We ran r²SCAN on FeRhIr4 in Pmmm and found that its elastic modulus c44 is 206 GPa, its elastic modulus c55 is 113 GPa and its elastic modulus c66 is 222 GPa.
We ran r2SCAN+U+rVV10 on VO(SeO3)·H2O in P-1 and found that its elastic modulus c45 is 14.3 GPa, its elastic modulus c46 is -0.6 GPa and its elastic modulus c56 is -3.9 GPa.
When CuMn4N2Zn in Amm2, No. 38 is calculated with r²SCAN, the elastic modulus c44 is 89.4 GPa, the elastic modulus c55 is 79.3 GPa and the elastic modulus c66 is 74.8 GPa.
When Fe10O11 in P-1, No. 2 is calculated with r2SCAN+U, the elastic modulus c24 is 14.1 GPa, the elastic modulus c25 is -9.4 GPa, the elastic modulus c26 is -9.4 GPa, the elastic modulus c34 is 0.5 GPa, the elastic modulus c35 is -10.3 GPa and the elastic modulus c36 is 1.1 GPa.
When Sc2MnAg in P4/mmm is calculated with r²SCAN, the elastic modulus c11 is 102 GPa, the elastic modulus c12 is 59.4 GPa, the elastic modulus c13 is 60.3 GPa, the elastic modulus c33 is 101 GPa, the elastic modulus c44 is 43.5 GPa and the elastic modulus c66 is 48.7 GPa.
We ran r²SCAN on Al2Ca3O8Ti in P2_1, No. 4 and found that its elastic modulus c44 is 95.6 GPa, its elastic modulus c55 is 104 GPa, its elastic modulus c66 is 71.7 GPa, its elastic modulus c15 is -1.5 GPa, its elastic modulus c25 is -0.2 GPa and its elastic modulus c35 is 1.3 GPa.
When Ti2V2Mn in I4/mmm is calculated with r²SCAN, the elastic modulus c11 is 191 GPa, the elastic modulus c12 is 66.0 GPa, the elastic modulus c13 is 76.0 GPa, the elastic modulus c33 is 153 GPa, the elastic modulus c44 is 44.4 GPa and the elastic modulus c66 is 51.0 GPa.
We ran r2SCAN+U on La2NiO4 in P4_2/ncm, No. 138 and found that its elastic modulus c11 is 158 GPa, its elastic modulus c12 is 124 GPa, its elastic modulus c13 is 104 GPa, its elastic modulus c33 is 266 GPa, its elastic modulus c44 is 70.2 GPa and its elastic modulus c66 is 102 GPa.
When MnTe5Zn4 in I-4, No. 82 is calculated with r2SCAN+rVV10, the elastic modulus c11 is 73.5 GPa, the elastic modulus c12 is 35.6 GPa, the elastic modulus c13 is 40.9 GPa, the elastic modulus c33 is 68.6 GPa, the elastic modulus c44 is 28.9 GPa and the elastic modulus c66 is 23.6 GPa.
We ran r²SCAN on CrFeP in Pnma, No. 62 and found that its elastic modulus c11 is 326 GPa, its elastic modulus c12 is 91.8 GPa, its elastic modulus c13 is 82.7 GPa, its elastic modulus c22 is 370 GPa, its elastic modulus c23 is 100 GPa and its elastic modulus c33 is 413 GPa.
When NaYP2S6 in P-1 is calculated with r²SCAN, the elastic modulus c24 is -4.6 GPa, the elastic modulus c25 is 1.6 GPa, the elastic modulus c26 is -2.9 GPa, the elastic modulus c34 is -9.3 GPa, the elastic modulus c35 is 2.3 GPa and the elastic modulus c36 is 2.4 GPa.
We ran r2SCAN+rVV10 on Ag3As2K3 in R-3m, No. 166 and found that its elastic modulus c11 is 50.7 GPa, its elastic modulus c12 is 15.7 GPa, its elastic modulus c13 is 19.1 GPa, its elastic modulus c33 is 53.7 GPa, its elastic modulus c44 is 14.2 GPa and its elastic modulus c14 is -9.3 GPa.
We ran r2SCAN+rVV10 on GeLa6Sb2Te3 in C2/m, No. 12 and found that its elastic modulus c46 is -9.7 GPa.
When Se3Ta2 in P2_1/m, No. 11 is calculated with r²SCAN, the elastic modulus c44 is 60.6 GPa, the elastic modulus c55 is 52.3 GPa, the elastic modulus c66 is 44.4 GPa, the elastic modulus c15 is 23.7 GPa, the elastic modulus c25 is 13.7 GPa and the elastic modulus c35 is 19.5 GPa.
When potassium iodide in Pm-3m, No. 221 is calculated with r2SCAN+rVV10, the elastic modulus c11 is 39.7 GPa, the elastic modulus c12 is 5.0 GPa and the elastic modulus c44 is 5.3 GPa.
We ran r²SCAN on AlNi6Zr2 in P-3m1, No. 164 and found that its elastic modulus c11 is 297 GPa, its elastic modulus c12 is 120 GPa, its elastic modulus c13 is 131 GPa, its elastic modulus c33 is 251 GPa, its elastic modulus c44 is 27.4 GPa and its elastic modulus c14 is 28.8 GPa.
We ran r²SCAN on CoPS in Pbca and found that its elastic modulus c44 is 102 GPa, its elastic modulus c55 is 116 GPa and its elastic modulus c66 is 118 GPa.
When AgAsO3 in C2/m, No. 12 is calculated with r²SCAN (remark: elastically unstable), the elastic modulus c46 is 7.5 GPa.
When CaLa2YSb4 in P2/m is calculated with r2SCAN+rVV10, the elastic modulus c46 is 18.6 GPa.
We ran r²SCAN on MgNiAl9 in P63/mmc and found that its elastic modulus c11 is 115 GPa, its elastic modulus c12 is 65.7 GPa, its elastic modulus c13 is 52.2 GPa, its elastic modulus c33 is 154 GPa and its elastic modulus c44 is 45.4 GPa.
When Ca2YAu2 in P4/mbm is calculated with r²SCAN, the elastic modulus c11 is 86.3 GPa, the elastic modulus c12 is 44.2 GPa, the elastic modulus c13 is 43.7 GPa, the elastic modulus c33 is 64.9 GPa, the elastic modulus c44 is 28.4 GPa and the elastic modulus c66 is 23.9 GPa.
We ran r2SCAN+rVV10 on AgInMg2Se4 in Cm, No. 8 and found that its elastic modulus c46 is -0.1 GPa.
We ran r2SCAN+U on CoMg6NiO8 in P4/mmm, No. 123 and found that its elastic modulus c11 is 322 GPa, its elastic modulus c12 is 103 GPa, its elastic modulus c13 is 103 GPa, its elastic modulus c33 is 320 GPa, its elastic modulus c44 is 137 GPa and its elastic modulus c66 is 138 GPa.
We ran r²SCAN on GaMg6Sn5 in P2/m, No. 10 and found that its elastic modulus c11 is 72.3 GPa, its elastic modulus c12 is 39.5 GPa, its elastic modulus c13 is 45.5 GPa, its elastic modulus c22 is 68.8 GPa, its elastic modulus c23 is 42.5 GPa and its elastic modulus c33 is 66.9 GPa.